Simulation summary

r²SCAN+rVV10 gives an isolated slab with 5 metal-atom layers built from bulk P42/nmc ZrO<sub>2</sub> in the (101) orientation (3.6 x 3.6 x 5.2 Å reference cell for hkl, uncovered surfaces) (remark: not checked against measurements) an effective coordination number in cation layer 1 (counted from the surface, mean of both faces) of 6.0, an effective coordination number in cation layer 2 (counted from the surface, mean of both faces) of 6.9 and an effective coordination number in cation layer 3 (counted from the surface, mean of both faces) of 6.9.
r²SCAN+rVV10 gives a vacuum-separated HfO<sub>2</sub> (-101) slab containing 7 cation layers and constructed from the monoclinic structure (space group P21/c) (adsorbate-free) (remark: not checked against measurements) an effective coordination number in cation layer 1 (counted from the surface, mean of both faces) of 5.0, an effective coordination number in cation layer 2 (counted from the surface, mean of both faces) of 6.8, an effective coordination number in cation layer 3 (counted from the surface, mean of both faces) of 6.7 and an effective coordination number in cation layer 4 (counted from the surface, mean of both faces) of 6.8.
r²SCAN+rVV10 predicts that a vacuum-separated Hf<sub>0.5</sub>Zr<sub>0.5</sub>O<sub>2</sub> (001) slab containing 6 cation layers and constructed from the monoclinic structure (space group P21/c) (ordered in alternate Hf and Zr planes, 2×1 simulation cell, zero adsorbate coverage) (remark: not checked against measurements) has an effective coordination number in cation layer 1 (counted from the face with the higher vacuum level) of 4.9, an effective coordination number in cation layer 2 (counted from the face with the higher vacuum level) of 6.5, an effective coordination number in cation layer 3 (counted from the face with the higher vacuum level) of 6.6, an effective coordination number in cation layer 4 (counted from the face with the higher vacuum level) of 6.6, an effective coordination number in cation layer 5 (counted from the face with the higher vacuum level) of 6.3 and an effective coordination number in cation layer 6 (counted from the face with the higher vacuum level) of 4.9.